Calculations on a Zr_Sc center (site 1 of 3) in Sc₂S₃ (#148) (1-in-12 replacement) with MACE-MPA-0 (machine-learned potential) yield a substitution energy E_sub of 0.79 eV.
With AM05, we obtain for Be substituting for Hg in zinc-blende HgSe (F-43m) (1 in 16) (remark: doubtful: it includes the strain energy of another functional's geometry) a substitution energy E_sub of -0.61 eV.